DFT results

Calculations on a freestanding 1.24-nm-thick (111)-oriented thin film of cubic NiSi2 (No. 225) (12 atomic layers, both faces Si-terminated and cut 0.78 Å above the next Ni layer, with 8 Cl atoms/nm² adsorbed in an ordered layer on the top face, 300 K, current along [10-1]) with DFT (r2SCAN) (remark: not checked against measurements) yield a ballistic conductance per width of 6.96 G₀/nm, a ballistic conductance per cross-sectional area of 0.434 ×10¹⁵ S/m², a ratio to the bulk's ballistic conductance per area of 0.787, a ratio to the bulk's conductivity (at the same constant relaxation time) of 0.768 and a ratio to the clean film's ballistic conductance (along the same crystal direction) of 0.904.
Calculations on surface-bound Al(CH3CH(CH3)O)(C2H5)2 on the (110) facet of gamma-phase TiAl terminated by aluminum atoms with optB88-vdW//rev-vdW-DF2 (remark: the same calculation in rev-vdW-DF2 missed its lab check; some starts fell apart, so it may be short-lived) yield an adsorption energy (negative if bound) of -2.10 eV and a formation energy (against Al(s), CH4(g), H2O(g) and H2(g)) of 1.83 eV.